[MACE-MPA-0 (machine-learned potential)] trigonal CoAuAl3 [P3m1], +2% strain along [0001], no Poisson relaxation: total energy per atom referenced to zero strain = 4.871 meV atom⁻¹, uniaxial stress (tension positive) = 4.880 GPa